Calculations on the reaction In(acac)2* + F* + Sn(acac)2(g) → In(acac)3* + SnF(acac)(g) at a top In atom (originally bonded to 6 F) on (01-12) InF3 surface (1.17 nm^2 surface supercell) with ωB97M-V//r2SCAN+rVV10 (remark: not checked against measurements; a state may be metastable; crowded by its periodic images) yield a ligand uptake energy (negative = exothermic) of 0.61 eV.
Calculations on a C atom (in C3H7ClSi; bonded to 2 H and 2 C) of the adsorbed product of the step O-Si(nPr)Cl2* + H → O-Si(nPr)Cl* + HCl (earlier: Si(nPr)Cl3 binds at O-H and loses Cl as HCl) on α-cristobalite SiO2(101) slab with single (Q3) silanols at a coverage of 4.9 nm⁻² (θ = 0.61 nm⁻²) with PBEsol ΔSCF on r2SCAN+rVV10 geometries (remark: its lab check passed, but had no case like this; the product may have lower forms) yield an EB(C 1s) (adsorbate-free surface E_vac = 0, calibrated to one experimental line) of 290.38 eV.
With DFT-PBEsol, we obtain for HfO2 with the monoclinic P21/c structure, Sr acceptors on 3.12% of the cation sublattice, O-site vacancies (1.56%) providing charge compensation (in-plane cell vectors of the polar phase's (111) plane scaled by +2% biaxial strain, own orientation of lowest energy, one special quasi-random Hf31SrO63 cell) (remark: not checked against measurements) a direction-averaged clamped-strain static permittivity of 19.3, an out-of-plane static permittivity at fixed strain, long axis about 55° and twofold axis about 55° from the film normal, with the normal inside the obtuse monoclinic angle of 20.4, an average high-frequency dielectric constant ε∞ of 5.05, a smallest principal component of the clamped static dielectric tensor of 16.1, an intermediate principal value of the clamped static dielectric tensor of 20.7 and a highest principal static k value at fixed strain of 21.1.
Calculations on the gas-phase dissociative electron attachment e⁻ + GaHEt2 → GaEt2⁻ + H with B2GP-PLYP-D3(BJ)//ωB97X-D3(BJ) (remark: not checked against measurements) yield a thermochemical threshold at 0 K of 2.33 eV.
With RPBE//rev-vdW-DF2, we obtain for the step from cyclo[C(C(CH2)(CH3))CHCHC(CH3)CHCH]* and O* (initial state) to cyclo[C(C(CH)(CH3))CHCHC(CH3)CHCH]* and OH* (final state) on the Ru(0001) facet a barrier height from the separately adsorbed reactants of 1.56 eV.
With HSE06-D3(BJ) on r2SCAN+rVV10 geometries, we obtain for an α-In2Se3 vdW bilayer stacked AbBcA BaCcB with fourfold coordination in the two outer cation planes (stacking sequence read from the bottom up, capital letters denote anions) (remark: not checked against measurements; a layer's own planes slip at some shifts, so it may keep its form only by symmetry) an out-of-plane potential difference (top minus bottom, in vacuum) of 13.2 mV.
With ωB97M-V//ωB97X-D3(BJ), we obtain for gaseous IrMe2 (name: dimethyliridium) a multiplicity of the electronic ground state of 2.
Calculations on a Zn atom (bonded to 4 O at 1.95 to 2.05 Å) in amorphous In-Zn mixed oxide with a molar In-to-Zn ratio of 1:2 (non-defective cell, melt-quench realization 1) with HSE06 on r2SCAN geometries (remark: such values missed their lab check; a learned potential made the glass) yield a ⁶⁷Zn quadrupolar coupling constant C_Q of 19.6 MHz.